First-principles data

| Formula | Space group | Theory | Result |
|---|---|---|---|
| monoclinic Na4Pd(PO4)2 | C2/m | r2SCAN | m*_DOS (electrons) 15 m_0; 300 K effective density of conduction-band states NC 1.4e+21 cm⁻³; energy offset of the second conduction band from the first 2.10 eV; hole DOS mass mdh 31 m_0; valence band effective density of states Nv at 300 K 4.3e+21 cm⁻³; energy offset between the first and second valence bands 0.07 eV |
| CuMgGe2O6 | C2/c | r2SCAN | m*_DOS (electrons) 7.2 m_0; 300 K effective density of conduction-band states NC 4.9e+20 cm⁻³; energy difference from the first conduction band to the next with the same spin 1.55 eV; valence-band hole effective mass 4.7 m_0; hole DOS mass mdh 5.2 m_0; valence band effective density of states Nv at 300 K 3e+20 cm⁻³ |
| MoO3 | Cmcm | r2SCAN | m*_DOS (electrons) 1.3 m_0; 300 K effective density of conduction-band states NC 3.7e+19 cm⁻³; energy offset of the second conduction band from the first 0.10 eV; valence-band hole effective mass 1.7 m_0; hole DOS mass mdh 5.1 m_0; valence band effective density of states Nv at 300 K 2.9e+20 cm⁻³ |
| trigonal PbB12H12 | P31c | r2SCAN | m*_DOS (electrons) 2.0 m_0; 300 K effective density of conduction-band states NC 7.2e+19 cm⁻³; energy offset of the second conduction band from the first 0.21 eV; valence-band hole effective mass 4.0 m_0; hole DOS mass mdh 3.9 m_0; valence band effective density of states Nv at 300 K 1.9e+20 cm⁻³ |
| C2H8Hg3NSb3Se8 | Aem2 | r2SCAN+rVV10 | m*_DOS (electrons) 1.6 m_0; 300 K effective density of conduction-band states NC 4.9e+19 cm⁻³; energy offset of the second conduction band from the first 0.10 eV; valence-band hole effective mass 3.8 m_0; hole DOS mass mdh 5.5 m_0; valence band effective density of states Nv at 300 K 3.3e+20 cm⁻³ |
| orthorhombic LaScSe3 | Pnma | r2SCAN+rVV10 | m*_DOS (electrons) 0.56 m_0; 300 K effective density of conduction-band states NC 1e+19 cm⁻³; energy offset of the second conduction band from the first 0.35 eV; valence-band hole effective mass 0.50 m_0; hole DOS mass mdh 0.56 m_0; valence band effective density of states Nv at 300 K 1.1e+19 cm⁻³ |
| monoclinic ScIn2F5 | C2/c | r2SCAN | m*_DOS (electrons) 0.89 m_0; 300 K effective density of conduction-band states NC 2.1e+19 cm⁻³; energy offset of the second conduction band from the first 0.65 eV; valence-band hole effective mass 0.79 m_0; hole DOS mass mdh 1.7 m_0; valence band effective density of states Nv at 300 K 5.8e+19 cm⁻³ |
| monoclinic CsNbS6 | Cc | r2SCAN+rVV10 | m*_DOS (electrons) 4.4 m_0; 300 K effective density of conduction-band states NC 2.3e+20 cm⁻³; energy offset of the second conduction band from the first 0.04 eV; valence-band hole effective mass 6.9 m_0; hole DOS mass mdh 9.9 m_0; valence band effective density of states Nv at 300 K 7.9e+20 cm⁻³ |
| monoclinic LaAu(CO3)2 | C2/c | r2SCAN | m*_DOS (electrons) 1.6 m_0; 300 K effective density of conduction-band states NC 5.1e+19 cm⁻³; energy offset of the second conduction band from the first 0.24 eV; valence-band hole effective mass 10 m_0; hole DOS mass mdh 12 m_0; valence band effective density of states Nv at 300 K 1e+21 cm⁻³ |
| CaSnWO6 | P-31c | r2SCAN | m*_DOS (electrons) 1.8 m_0; 300 K effective density of conduction-band states NC 6.3e+19 cm⁻³; energy offset of the second conduction band from the first 0.00 eV; valence-band hole effective mass 4.8 m_0; hole DOS mass mdh 10 m_0; valence band effective density of states Nv at 300 K 7.9e+20 cm⁻³ |
| tetragonal BaAg2Se2 | I4/mmm | r2SCAN+rVV10 | m*_DOS (electrons) 0.17 m_0; 300 K effective density of conduction-band states NC 1.8e+18 cm⁻³; energy offset of the second conduction band from the first 0.26 eV; valence-band hole effective mass 0.92 m_0; hole DOS mass mdh 2.7 m_0; valence band effective density of states Nv at 300 K 1.1e+20 cm⁻³ |
| C2H3N3S | P21/c | r2SCAN+rVV10 | m*_DOS (electrons) 6.4 m_0; 300 K effective density of conduction-band states NC 4.1e+20 cm⁻³; energy offset of the second conduction band from the first 0.00 eV; valence-band hole effective mass 18 m_0; hole DOS mass mdh 21 m_0; valence band effective density of states Nv at 300 K 2.4e+21 cm⁻³ |
| tetragonal CsRb2CdBr5 | I4/mcm | r2SCAN+rVV10 | m*_DOS (electrons) 0.47 m_0; 300 K effective density of conduction-band states NC 8.1e+18 cm⁻³; energy offset of the second conduction band from the first 0.95 eV; valence-band hole effective mass 4.7 m_0; hole DOS mass mdh 3.8 m_0; valence band effective density of states Nv at 300 K 1.8e+20 cm⁻³ |
| cubic Cs2SrMnCl6 | Fm-3m | r2SCAN+U+rVV10 | m*_DOS (electrons) 7.5 m_0; 300 K effective density of conduction-band states NC 5.2e+20 cm⁻³; energy difference from the first conduction band to the next with the same spin 0.00 eV; valence-band hole effective mass 20 m_0; hole DOS mass mdh 18 m_0; valence band effective density of states Nv at 300 K 2e+21 cm⁻³ |
| rhombohedral CaMgSc4S8 | R3m | r2SCAN | m*_DOS (electrons) 1.5 m_0; 300 K effective density of conduction-band states NC 4.5e+19 cm⁻³; energy offset of the second conduction band from the first 0.00 eV; valence-band hole effective mass 4.1 m_0; hole DOS mass mdh 9.5 m_0; valence band effective density of states Nv at 300 K 7.4e+20 cm⁻³ |
| Ra2MnCl6 | P21/c | r2SCAN+U+rVV10 | m*_DOS (electrons) 3.0 m_0; 300 K effective density of conduction-band states NC 1.3e+20 cm⁻³; energy difference from the first conduction band to the next with the same spin 0.14 eV; hole DOS mass mdh 22 m_0; valence band effective density of states Nv at 300 K 2.7e+21 cm⁻³; energy offset ΔE to the next same-spin valence band 0.17 eV |
| monoclinic NaRhF5 | C2/c | r2SCAN | m*_DOS (electrons) 23 m_0; 300 K effective density of conduction-band states NC 2.8e+21 cm⁻³; energy difference from the first conduction band to the next with the same spin 0.57 eV; valence-band hole effective mass 9.3 m_0; hole DOS mass mdh 19 m_0; valence band effective density of states Nv at 300 K 2.1e+21 cm⁻³ |
| orthorhombic NaScNp2O8 | Cmmm | r2SCAN | m*_DOS (electrons) 9.2 m_0; 300 K effective density of conduction-band states NC 7e+20 cm⁻³; energy difference from the first conduction band to the next with the same spin 0.00 eV; valence-band hole effective mass 26 m_0; hole DOS mass mdh 16 m_0; valence band effective density of states Nv at 300 K 1.5e+21 cm⁻³ |
| monoclinic Ba5SnTe6 | C2/m | r2SCAN+rVV10 | m*_DOS (electrons) 0.99 m_0; 300 K effective density of conduction-band states NC 2.5e+19 cm⁻³; energy offset of the second conduction band from the first 0.39 eV; valence-band hole effective mass 3.5 m_0; hole DOS mass mdh 6.9 m_0; valence band effective density of states Nv at 300 K 4.6e+20 cm⁻³ |
| tetragonal Fr3PdH5 | P4/mbm | r2SCAN | m*_DOS (electrons) 1.5 m_0; 300 K effective density of conduction-band states NC 4.6e+19 cm⁻³; energy offset of the second conduction band from the first 0.00 eV; valence-band hole effective mass 0.68 m_0; hole DOS mass mdh 0.65 m_0; valence band effective density of states Nv at 300 K 1.3e+19 cm⁻³ |
| monoclinic Sr2CmRuO6 | P2_1/c | r2SCAN | m*_DOS (electrons) 0.58 m_0; 300 K effective density of conduction-band states NC 1.1e+19 cm⁻³; energy difference from the first conduction band to the next with the same spin 0.00 eV; separation between Ec↑ and Ec↓ 2.52 eV; valence-band hole effective mass 1.2 m_0; hole DOS mass mdh 1.0 m_0 |
| trigonal In4Sb2S9 | P-3c1 | r2SCAN | m*_DOS (electrons) 2.0 m_0; 300 K effective density of conduction-band states NC 7.3e+19 cm⁻³; energy offset of the second conduction band from the first 0.00 eV; valence-band hole effective mass 1.2 m_0; hole DOS mass mdh 5.2 m_0; valence band effective density of states Nv at 300 K 3e+20 cm⁻³ |
| triclinic Mn6O7F5 | P1 | r2SCAN+U | m*_DOS (electrons) 1.8 m_0; 300 K effective density of conduction-band states NC 6.2e+19 cm⁻³; energy difference from the first conduction band to the next with the same spin 0.45 eV; valence-band hole effective mass 2.4 m_0; hole DOS mass mdh 3.7 m_0; valence band effective density of states Nv at 300 K 1.8e+20 cm⁻³ |
| rhombohedral Sr3LaTa3O12 | R3m | r2SCAN | m*_DOS (electrons) 3.4 m_0; 300 K effective density of conduction-band states NC 1.6e+20 cm⁻³; energy offset of the second conduction band from the first 0.00 eV; valence-band hole effective mass 3.5 m_0; hole DOS mass mdh 4.1 m_0; valence band effective density of states Nv at 300 K 2.1e+20 cm⁻³ |
| hexagonal KVBr3 | P6_3/mmc | r2SCAN+U+rVV10 | m*_DOS (electrons) 9.7 m_0; 300 K effective density of conduction-band states NC 7.6e+20 cm⁻³; energy difference from the first conduction band to the next with the same spin 0.00 eV; valence-band hole effective mass 5.9 m_0; hole DOS mass mdh 11 m_0; valence band effective density of states Nv at 300 K 8.8e+20 cm⁻³ |
| Na2Bi2PaSe6 | C2/m | r2SCAN+rVV10 | m*_DOS (electrons) 2.1 m_0; 300 K effective density of conduction-band states NC 7.5e+19 cm⁻³; energy difference from the first conduction band to the next with the same spin 0.18 eV; separation between Ec↑ and Ec↓ 0.02 eV; hole DOS mass mdh 21 m_0; valence band effective density of states Nv at 300 K 2.4e+21 cm⁻³ |
| monoclinic Rb3Pm2HoSe6 | C2/m | r2SCAN+rVV10 | m*_DOS (electrons) 1.3 m_0; 300 K effective density of conduction-band states NC 3.8e+19 cm⁻³; energy offset of the second conduction band from the first 0.31 eV; valence-band hole effective mass 0.74 m_0; hole DOS mass mdh 1.4 m_0; valence band effective density of states Nv at 300 K 4.3e+19 cm⁻³ |
| Rb2KAgO2 | Pnnm | r2SCAN+rVV10 | m*_DOS (electrons) 0.73 m_0; 300 K effective density of conduction-band states NC 1.6e+19 cm⁻³; energy offset of the second conduction band from the first 0.46 eV; valence-band hole effective mass 12 m_0; hole DOS mass mdh 16 m_0; valence band effective density of states Nv at 300 K 1.7e+21 cm⁻³ |
| NpBr3 | Cmcm | r2SCAN+rVV10 | m*_DOS (electrons) 11 m_0; 300 K effective density of conduction-band states NC 9.2e+20 cm⁻³; energy difference from the first conduction band to the next with the same spin 0.00 eV; valence-band hole effective mass 7.0 m_0; intralayer hole effective mass 5.0 m_0; hole DOS mass mdh 8.9 m_0 |
| C7H5BrN2 | P21/c | r2SCAN+rVV10 | m*_DOS (electrons) 5.4 m_0; 300 K effective density of conduction-band states NC 3.1e+20 cm⁻³; energy offset of the second conduction band from the first 0.00 eV; valence-band hole effective mass 8.9 m_0; hole DOS mass mdh 8.9 m_0; valence band effective density of states Nv at 300 K 6.7e+20 cm⁻³ |
| tetragonal Sr2Cu2TeSeF2 | P4mm | r2SCAN | m*_DOS (electrons) 0.33 m_0; 300 K effective density of conduction-band states NC 4.7e+18 cm⁻³; energy offset of the second conduction band from the first 0.37 eV; valence-band hole effective mass 0.81 m_0; hole DOS mass mdh 3.8 m_0; valence band effective density of states Nv at 300 K 1.8e+20 cm⁻³ |
| CsRbK2I4 | P2/m | r2SCAN+rVV10 | m*_DOS (electrons) 0.34 m_0; 300 K effective density of conduction-band states NC 5e+18 cm⁻³; energy offset of the second conduction band from the first 0.45 eV; valence-band hole effective mass 2.5 m_0; hole DOS mass mdh 3.8 m_0; valence band effective density of states Nv at 300 K 1.9e+20 cm⁻³ |